DFT (PBEsol) predicts that the band of the antisymmetric Si-N stretch of NH bonded to two Si (mixed with the bend of NH bonded to two Si; 9 modes per cell) on β-Si3N4(0001) with 6.0 Cl and 6.0 NH per nm² (simulation cell of 1.5 nm²) (remark: not checked against measurements; rough, from few k-points) has a per-cell infrared absorption intensity summed over x and y in the surface plane of 2900 km/mol.

r²SCAN+rVV10 gives the band of the Si-O stretch of OH bonded to Ru and Si (one mode per cell) at the reacting site after the step O-H* + Ru(EtCp)(dmpd) → O-Ru(EtCp)* + Hdmpd (dmpd = 2,4-dimethylpentadienyl) on OH-terminated α-cristobalite SiO₂(101) with 4.9 single Si-OH groups per nm² (simulation cell of 1.6 nm²) (remark: not checked against measurements; the product may have lower forms) an out-of-plane IR intensity per cell of 27 km/mol.

r²SCAN+rVV10 gives the band of the bend of OH bonded to two Hf (the highest in wavenumber of 5 such; one mode per cell) at the reacting site before the step O-H* + RuCp2 → O-Ru(C5H5)* + CpH on HfO₂(-111) (monoclinic, hydroxylated, terminal OH 2.3/nm², bridging OH 2.3/nm²) (simulation cell of 1.3 nm²) (remark: not checked against measurements) an out-of-plane IR intensity per cell of 0.4 km/mol.

r²SCAN+rVV10 predicts that the band of the rock of NH2 bonded to Al (mixed with the Al-N stretch of NH2 bonded to Al; 4 modes per cell) at the reacting site before the step N-H* + Hf(NMe2)4 → N-Hf(NMe2)3* + HNMe2 on AlN(10-10), with one NH2 on each top Al and one H on each top N (0.9 nm² cell) (remark: not checked against measurements; less sure, as it couples to atoms that were held) has an out-of-plane IR intensity per cell of 47 km/mol.

DFT (PBEsol) predicts that the band of the antisymmetric Si-O stretch of O bonded to C and Si (mixed with the O-C stretch of CH3 bonded to O; one mode per cell) at the reacting site after the step Si-H* + Si(nPr)(OMe)3 → Si-Si(nPr)(OMe)2* + MeOH on H–Si(100)(2×1) with one Si–H bond per dimer atom (simulation cell of 1.2 nm²) (remark: not checked against measurements; the product may have lower forms) has an out-of-plane IR intensity per cell of 8.7 km/mol.

r²SCAN+rVV10 gives the band of the bend of CH bonded to two C and two Mo (mixed with the bend of CH bonded to two C and Mo; C-C stretch of CH bonded to two C and Mo; the 4th highest in wavenumber of 7 such; 2 modes per cell) at the reacting site before the step C5H5* → C5H4* + H* (earlier: Cp is adsorbed alone) on bare Mo(110) (1.1 nm² cell) (remark: not checked against measurements) an out-of-plane IR intensity per cell of 1.1 km/mol.

rev-vdW-DF2 predicts that the band of the torsion of CH3 bonded to C (mixed with the motion of the slab's own bonds; one mode per cell) at the reacting site after the step ZnEt2 → ZnEt* + Et* on Ru(0001), with a quarter layer of O in hcp hollows (2×2) (1.0 nm² cell) (remark: not checked against measurements; the product may have lower forms) has an out-of-plane IR intensity per cell of 0.6 km/mol.

rev-vdW-DF2 gives the band of the Hf-O stretch of O bonded to Ge and Hf (mixed with the motion of the slab's own bonds; Ge-O stretch of O bonded to Ge and Hf; 2 modes per cell) at the reacting site after the step O-H* + Hf(NEtMe)4 → O-Hf(NEtMe)3* + HNEtMe on Ge(100)-(2×1), with one OH and one H on each dimer, and every OH on the same side of the row (1.3 nm² cell) (remark: not checked against measurements; the product may have lower forms) an out-of-plane IR intensity per cell of 1.8 km/mol.

r²SCAN+rVV10 gives the band of the scissor of CH2 bonded to C and Si (one mode per cell) at the reacting site after the step O-H* + Si(nPr)Cl3 → O-Si(nPr)Cl2* + HCl on hydroxylated α-Al2O3(0001), with 15.3 bridging OH per nm² (1.4 nm² cell) (remark: not checked against measurements; the product may have lower forms) an out-of-plane IR intensity per cell of 1.3 km/mol.

r²SCAN+rVV10 gives the band of the antisymmetric Mo-Cl stretch of Cl bonded to Cu and Mo (one mode per cell) at the reacting site after the step MoO2Cl2 → MoOCl2* + O* on clean (111) surface of copper (simulation cell of 0.9 nm²) (remark: not checked against measurements; the product may have lower forms) an out-of-plane IR intensity per cell of 0.0 km/mol.

r²SCAN+rVV10 gives the band of the bend of OH bonded to Ga and In (the lower in wavenumber of 2 such; one mode per cell) at the reacting site before the step O-H* + O-MoO2Cl* → (O)2MoO2* + HCl (earlier: MoO2Cl2 binds at O-H and loses Cl as HCl) on amorphous InGaZnO4 with 6.9 OH per nm² (1.2 nm² cell) (remark: not checked against measurements; one small patch, and a learned potential made the glass) an out-of-plane IR intensity per cell of 3.4 km/mol.

DFT (PBEsol) predicts that the band of the O-H stretch of hydrogen-bonded OH bonded to two La (one mode per cell) at the reacting site before the step O-H* + HfCl4 → O-HfCl3* + HCl on hydroxylated hexagonal La2O3(0001), with 10.0 OH per nm² (1.2 nm² cell) (remark: not checked against measurements; one of several forms of this termination) has an out-of-plane IR intensity per cell of 8.3 km/mol.

DFT (PBEsol) predicts that the band of the rock of SH2 bonded to Zn (mixed with the wag of SH2 bonded to Zn; the higher in wavenumber of 2 such; one mode per cell) at the reacting site after the step S-H* + MoO2Cl2 → S-MoO2Cl* + HCl on H₂S/zb-ZnS(110) (one molecule per top-layer Zn, 1/3 dissociated into SH and H) (simulation cell of 1.2 nm²) (remark: not checked against measurements; the product may have lower forms; rough, from few k-points) has a per-cell infrared absorption intensity summed over x and y in the surface plane of 20 km/mol.

DFT (PBEsol) gives the band of the skeletal bend at C bonded to three Ir and O (mixed with the antisymmetric Ir-C stretch of C bonded to three Ir and O; skeletal bend at Ir bonded to C and 9 Ir; one mode per cell) at the reacting site after the step CoCp(CO)2 → Co(C5H5)(CO)* + CO* on clean (111) surface of iridium (simulation cell of 1.0 nm²) (remark: not checked against measurements; the product may have lower forms) an out-of-plane IR intensity per cell of 0.1 km/mol.

DFT (PBEsol) gives the band of the in-plane vibration of H bonded to three Rh (8 modes per cell) at the reacting site after the step SiH3* → SiH2* + H* (earlier: SiH4 dissociates at its bond to H) on clean (111) surface of rhodium (simulation cell of 1.0 nm²) (remark: not checked against measurements; two H had left the Si atom beforehand, which the equation doesn't show; the product may have lower forms) an out-of-plane IR intensity per cell of 0.7 km/mol.

rev-vdW-DF2 predicts that the band of the C-H stretch of CH bonded to two C and Co (2 modes per cell) at the reacting site after the step aniline → NHPh* + H* (aniline dissociates at a bond to H) on clean (0001) surface of cobalt (simulation cell of 0.8 nm²) (remark: not checked against measurements; the product may have lower forms) has an out-of-plane IR intensity per cell of 0.5 km/mol.

rev-vdW-DF2 predicts that the band of the symmetric Mo-O stretch of O bonded to In and Mo (one mode per cell) at the reacting site after the step MoO2Cl2 → MoO2Cl* + Cl* on pristine InP(110) (simulation cell of 1.5 nm²) (remark: not checked against measurements; the product may have lower forms) has an out-of-plane IR intensity per cell of 0.1 km/mol.